Computed values

HSE gives hafnium at the gold position in TiAu4 (I4/m) (4.17% Hf) a density of states N(E) averaged over approximately EF ± 0.4 eV of 0.412 states/eV per atom.

r²SCAN-L gives a neutral Sc-on-Hf antisite in ScHfPtPd (F-43m) (32-atom cell) a density of states N(E) averaged over approximately EF ± 0.4 eV of 0.792 states/eV per atom.

HISS predicts that nickel at the ruthenium position in Ca2RuIr3Si4 (P-4m2) (1 in 4) has a density of states N(E) averaged over approximately EF ± 0.4 eV of 0.322 states/eV per atom.

GGA-PBEsol predicts that antimony at the tellurium position in NiIn2Te4 (I-4) (1 in 20) has a density of states N(E) averaged over approximately EF ± 0.4 eV of 0.640 states/eV per atom.

r²SCAN predicts that Y5Ir2 (P-1) has a density of states N(E) averaged over approximately EF ± 0.4 eV of 0.937 states/eV per atom.

HSE predicts that a neutral missing lanthanum atom (5-fold site) in La3NPBi (P21/m) (24-atom cell) has a density of states N(E) averaged over approximately EF ± 0.4 eV of 0.397 states/eV per atom.

HSE gives a neutral missing molybdenum atom in ordered W0.75Mo0.25 (C2/m) (32-atom cell) a density of states N(E) averaged over approximately EF ± 0.4 eV of 0.383 states/eV per atom.

r²SCAN+rVV10 predicts that neutral antisite silver on the copper sublattice in Ni3AgCu2Sn2 (P-4m2) (32-atom cell) has a density of states N(E) averaged over approximately EF ± 0.4 eV of 0.487 states/eV per atom.

HSE gives neutral antisite tin on the germanium sublattice (site 3 of 3) in ordered Sn0.25Ge0.75 (R-3m) (32-atom cell) a density of states N(E) averaged over approximately EF ± 0.4 eV of 0.043 states/eV per atom.

rev-vdW-DF2 predicts that a neutral missing antimony atom in Sc10Sn3Sb3 (P-62m) (32-atom cell) has a density of states N(E) averaged over approximately EF ± 0.4 eV of 0.984 states/eV per atom.

LAK gives a neutral Pd vacancy (site 1 of 5) in MgTiPd14 (P4/mmm) (32-atom cell) a density of states N(E) averaged over approximately EF ± 0.4 eV of 0.962 states/eV per atom.

DFT-LDA predicts that a neutral Pd-on-Au antisite in PdAuIn4 (P4/mmm) (24-atom cell) has a density of states N(E) averaged over approximately EF ± 0.4 eV of 0.384 states/eV per atom.

GGA-PBEsol predicts that Sb substituting for Si (next to 6 Ni, 1 Ru and 6 Si) in RuNi3Si4 (R3) (1 in 16) has a density of states N(E) averaged over approximately EF ± 0.4 eV of 0.321 states/eV per atom.

rev-vdW-DF2 predicts that Ti3Nb13 (Amm2) has a density of states N(E) averaged over approximately EF ± 0.4 eV of 1.514 states/eV per atom.

v2-sregTM predicts that Ti3InN2 (P63/mmc) has a density of states N(E) averaged over approximately EF ± 0.4 eV of 0.523 states/eV per atom.

HSE predicts that oxygen at the nitrogen position in YTaN2 (R-3m) (1 in 14) has a density of states N(E) averaged over approximately EF ± 0.4 eV of 0.271 states/eV per atom.

r²SCAN+SOC gives neutral antisite palladium on the gold sublattice (7-fold site) in Ba6PdAu2Ag (R3) (30-atom cell) a density of states N(E) averaged over approximately EF ± 0.4 eV of 0.671 states/eV per atom.

HISS predicts that neutral nitrogen at an interstitial site in Ta2Ge (I4/mcm) (24-atom cell) has a density of states N(E) averaged over approximately EF ± 0.4 eV of 0.415 states/eV per atom.

DFT-LDA gives Te substituting for P (3-fold site) in Sr3Ag2Zn2P4 (P-3m1) (1 in 12) a density of states N(E) averaged over approximately EF ± 0.4 eV of 0.222 states/eV per atom.

GGA-PBEsol predicts that CoAgCu3 (I4mm) has a density of states N(E) averaged over approximately EF ± 0.4 eV of 0.676 states/eV per atom, a spin polarization around the Fermi energy of -57.47 % and a maximum local spin moment of 1.608 μ_B.

optPBE-vdW predicts that lead at the indium position in HfPd2In (P4/mmm) (under +1.6% of biaxial strain in the (001) plane (on the ordered crystal's own axes), 1 in 8) has a density of states N(E) averaged over approximately EF ± 0.4 eV of 0.514 states/eV per atom.

rev-vdW-DF2 predicts that bismuth at the tin position in HfTaSn2S8 (C2/m) (1 in 4) has a density of states N(E) averaged over approximately EF ± 0.4 eV of 0.310 states/eV per atom.

r²SCAN+D3(BJ)-ATM gives a neutral Sc-on-Pd antisite (next to 4 Ga, 3 Mg and 1 Sc) in MgScPd4Ga2 (R-3m) (32-atom cell) a density of states N(E) averaged over approximately EF ± 0.4 eV of 0.456 states/eV per atom.

r²SCAN predicts that Al8C3N4 (R-3m) has a density of states N(E) averaged over approximately EF ± 0.4 eV of 0.083 states/eV per atom.

r²SCAN+rVV10 gives a neutral Zn-on-Co antisite in ZrCoZn4 (Pmma) (24-atom cell) a density of states N(E) averaged over approximately EF ± 0.4 eV of 0.443 states/eV per atom.

r²SCAN predicts that carbon at the boron position in molybdenum triboride (R-3m) (1 in 24) has a density of states N(E) averaged over approximately EF ± 0.4 eV of 0.155 states/eV per atom.

rev-vdW-DF2 predicts that CaIn3 (P63/mmc) has a density of states N(E) averaged over approximately EF ± 0.4 eV of 0.517 states/eV per atom.

vdW-DF2 predicts that a neutral missing barium atom in Ba2Zr6O13 (C2/m) (42-atom cell) has a density of states N(E) averaged over approximately EF ± 0.4 eV of 0.134 states/eV per atom.

GGA-PBEsol gives LaNi2Ag3 (P6/mmm) a density of states N(E) averaged over approximately EF ± 0.4 eV of 0.506 states/eV per atom.

vdW-DF2 gives Li9MgCo2O3 (P-3m1) a density of states N(E) averaged over approximately EF ± 0.4 eV of 0.501 states/eV per atom, a spin polarization around the Fermi energy of -89.73 % and a maximum local spin moment of 1.660 μ_B.

r²SCAN predicts that neutral antisite nitrogen on the arsenic sublattice in LaZnAsN (P63mc) (32-atom cell) has a density of states N(E) averaged over approximately EF ± 0.4 eV of 0.710 states/eV per atom.

r²SCAN gives neutral hydrogen at an interstitial site in BaZn2Ga6 (P4/mmm) (36-atom cell) a density of states N(E) averaged over approximately EF ± 0.4 eV of 0.311 states/eV per atom.